crystal; case; theory; remark; effective migration barrier over 10 Å, measured from the lowest site [eV]
extra Mo atom in borophosphosilicate glass with 3 B and 2 P per 14 Si; 0 charge state, average over supercells; r2SCAN+rVV10 on r2SCAN geometries; "not checked against measurements; the glass is a bond-switching model; a lower path may be missing; an electronic state is unsure"; 4.25
an extra Y atom in organosilicate glass (SiCOH) with CH2 as a quarter of its bridges; charge +1, mean over cells; r²SCAN; "not checked against measurements; the glass is a bond-switching model; a lower path may be missing"; 3.26
an extra Ti atom in amorphous LaAlO3; charge +1, mean over cells; r²SCAN; "not checked against measurements; a learned potential made the glass; charge or spin leaves the guest in some cells; an electronic state is unsure"; 2.97
an extra Y atom in organosilicate glass (SiCOH) with one methyl group to each Si; charge +1, mean over cells; DD-PBE0 on r2SCAN geometries; "not checked against measurements; the glass is a bond-switching model; a saddle is unconfirmed; a lower path may be missing"; 4.67